Calculated properties

## gaseous MnCp(C2H4)(CO)2⁺, doublet, cation of: dicarbonyl(cyclopentadienyl)(ethylene)manganese
r²SCAN-D4//ωB97X-D3(BJ) results
relative electronic energy of the sextet state with respect to the doublet: 1.81 eV